DFT results

Crystal & Space group & Case & Functional & Remark & Result \\
\hline
GaN & - & pair made of a native nitrogen interstitial and aluminum at the gallium position, charge -1, C1 symmetry, local vibrational mode: the 7th highest of 8, in a phonon gap & r2SCAN meta-GGA & its lab check passed, but had no case like this & harmonic ¹⁴N → ¹⁵N isotope shift for the defect N atom -0.6 cm⁻¹ \\
monoclinic HfO$_2$ & - & pair made of nitrogen at the oxygen position and indium at the hafnium position, charge +4, at a 3-fold site of O, C1 symmetry, local vibrational mode: the highest of 3, mainly a stretch of O-N & r2SCAN meta-GGA & its lab check passed, but had no case like this; the structure may be metastable in r2SCAN & harmonic ¹⁴N → ¹⁵N isotope shift for the defect N atom -25.2 cm⁻¹; ¹⁶O → ¹⁸O isotope shift of the harmonic frequency for an O atom 1.25 Å from the defect N atom -30.4 cm⁻¹ \\
4H-SiC & - & pair made of magnesium at the silicon position and magnesium at the silicon position, 4H polytype, charge -1, C1 but nearly Cs symmetry, local vibrational mode: the 3rd highest of 3, mostly of atoms other than the defect's Mg, in a phonon gap & r2SCAN meta-GGA & its lab check passed, but had no case like this; the ground state's spin is unsure; a nearby empty level may soften the modes too much & ²⁴Mg → ²⁶Mg isotope shift of the harmonic frequency (defect Mg atom substituted) -0.8 cm⁻¹ \\
Si & - & pair made of chlorine at an interstitial site and a carbon substitutional, charge +1, C1 symmetry, local vibrational mode: the 2nd highest of 3, mainly a stretch of Si-C & r2SCAN meta-GGA & - & Δω$_{harm}$ (¹²C→¹³C at defect C) -18.2 cm⁻¹; ²⁸Si→³⁰Si isotope shift of the harmonic frequency for one Si atom 2.01 Å from the defect's C -2.5 cm⁻¹ \\
α-quartz SiO$_2$ & P3$_2$21, no. 154 & pair made of sodium at an interstitial site and boron at the silicon position, charge +1, C1 symmetry, local vibrational mode: the 2nd highest of 4 & r2SCAN meta-GGA & its lab check passed, but had no case like this; may lie within the host's longitudinal optical band & change in harmonic wavenumber when the defect's boron-11 atom is replaced by boron-10 28.9 cm⁻¹; ¹⁶O → ¹⁸O isotope shift of the harmonic frequency for an O atom 1.36 Å from the defect B atom -14.7 cm⁻¹ \\
corundum (Al$_2$O$_3$) & - & pair made of silicon at the aluminum position and carbon at the oxygen position, charge -3, C1 symmetry, local vibrational mode: the 2nd highest of 2 & r2SCAN meta-GGA & its lab check passed, but had no case like this & Δω$_{harm}$ (²⁸Si→³⁰Si at defect Si) -0.9 cm⁻¹; Δω$_{harm}$ (¹²C→¹³C at defect C) -27.6 cm⁻¹ \\
monoclinic ZrO$_2$ & P2$_1$/c, no. 14 & pair made of hydrogen at an interstitial site and scandium at the zirconium position, charge 0, C1 symmetry, local vibrational mode: the 3rd highest of 3, a bend or wag of H across its bond to O & r2SCAN meta-GGA & may lie within the host's longitudinal optical band & ¹⁶O → ¹⁸O isotope shift of the harmonic frequency for an O atom 0.98 Å from the defect H atom -2.4 cm⁻¹ \\
beta-Ga2O3 & C2/m & Be on Ga's site next to C on O's site, charge +3, at a 6-fold site of Ga and a 4-fold site of O, C1 but nearly Cs symmetry, local vibrational mode: the highest of 3, an asymmetric O-C-O stretch & r2SCAN meta-GGA & its lab check passed, but had no case like this & Δω$_{harm}$ (¹²C→¹³C at defect C) -36.1 cm⁻¹ \\
beta-Si$_3$N$_4$ & P6$_3$/m, no. 176 & pair made of hydrogen at an interstitial site and carbon at the nitrogen position, charge 0, Cs symmetry, local vibrational mode: the 2nd highest of 2, a bend or wag of H across its bond to C & r2SCAN meta-GGA & may lie within the host's longitudinal optical band & Δω$_{harm}$ (¹²C→¹³C at defect C) -7.8 cm⁻¹ \\
HfZrO$_4$ & Pc, no. 7 & pair made of a zirconium-site vacancy and silicon at the hafnium position, polar orthorhombic phase, Hf and Zr in alternate (001) planes, charge -4, C1 symmetry, local vibrational mode: the 4th highest of 4, mostly of atoms other than the defect's Si & r2SCAN meta-GGA & its lab check passed, but had no case like this; may lie within the host's longitudinal optical band & Δω$_{harm}$ (²⁸Si→³⁰Si at defect Si) -3.1 cm⁻¹ \\